Q: What does HSE06 give for a vacancy of S beside a vacancy of S across the layer in free-standing monolayer 2H-MoS2 (remark: such sites, shapes and spins missed their lab check)?
A: The net spin polarization N_↑ − N_↓ in the +1 charge state is 1 μB, the net spin polarization N_↑ − N_↓ in the 0 charge state is 0.0 μB and the net spin polarization N_↑ − N_↓ in the -1 charge state is 1 μB.

Q: What does HSE06 give for interstitial carbon near the 4H-SiC(11-20)/SiO2 interface (0.8 Å into the amorphous SiO2 from interface 1, bonded to 1 C + 1 O at charge +2, bonded to 1 C + 1 O + 1 Si at charge 0) (remark: one site in one model)?
A: The net spin polarization N↑ − N↓ in charge state +1 is 1 μB, the shortest bond distance from the C atom, to a neighbouring O, charge state +1 is 1.173 Å, the intrinsic atomic orbital (IAO) partial charge of C in charge state +1 is 0.25 e and the maximum on-site spin moment from Hirshfeld partitioning, on C, charge state +1 is 0.38 μB.

Q: What does rev-vdW-DF2 on r²SCAN+rVV10 geometries give for one O2 molecule on free-standing pristine hexagonal bilayer SiO2 (in its well within the opening)?
A: The M_tot (spin) is 2 μB.

Task: estimate the HSE06 result for F_ad on the S-terminated surface of free-standing monolayer MoSSe (Janus 2H) (remark: such sites, shapes and spins missed their lab check).
Answer: net spin polarization N_↑ − N_↓ in the +1 charge state 0.0 μB, nearest-neighbour F–S distance in charge state +1 1.58 Å, perpendicular height of the F atom above the sheet's outermost atomic plane for q = +1 1.41 Å, Bader net charge on fluorine in charge state +1 -0.67 e, net spin polarization N_↑ − N_↓ in the 0 charge state 1 μB and nearest-neighbour F–S distance in charge state 0 1.77 Å